DFT results

Q: What does r2SCAN give for the point defect Ti_{i} in InAl3P4 in P-43m (atomically ordered alloy) (remark: the spin is unsure; a lower state may be missing)?
A: The m_loc(Ti), q = +1, PAW-sphere projection is 1.81 μB.